First-principles data

## FeSi-type cobalt monosilicide
DFT (LDA) results
volume: 10.3 Å³ per atom

## CuInC2O6 in R-3, +0.75% biaxial strain in the (0001) plane
DFT-PBE results
strain normal to the (0001) plane: -0.852 %

## In3Al3N4P2 in No. 156
PET-OMAD-S (machine-learned potential) results
lowest optical phonon at the zone centre (negative if imaginary): 44.00 cm⁻¹

## MgCdZnSe3 in No. 156
DFT-PBE results
elastic Debye temperature: 221.8 K

## NaReO4 in I41/a, +3.6% biaxial strain in the (001) plane
DFT-PBEsol results
theoretical band gap: 3.63 eV

## In2PAs in No. 8
GFN1-xTB (tight binding) results
volume: 27.2 Å³ per atom

## In6Sb5N in P31m
DFT-PBEsol results
volume: 30.4 Å³ per atom

## LiBaBi in No. 187
PET-MAD-S 1.6 (machine-learned potential) results
volume: 33.8 Å³ per atom

## PtNi2 in No. 71
PET-OMat-S (machine-learned potential) results
volume: 12.5 Å³ per atom

## CsGeCl3 in Pm-3m, on the lattice of CsGeBr3
AM05 results
hole mass (harmonic mean over directions): 0.165 m_e

## L12 Ni3Pt
rSCAN results
net moment: 0.69 μB per atom
experimental value: saturation moment per atom 0.415 μB (Cu3Au type, 0 K, ordered state)

## PtBiSb in No. 146, -1% biaxial strain in the (0001) plane
DFT-r2SCAN results
density of states within about 0.4 eV of the Fermi level: 0.232 states/eV per atom
energy relative to the unstrained cell: 2.275 meV/atom
mean in-plane stress, positive in tension: -1.597 GPa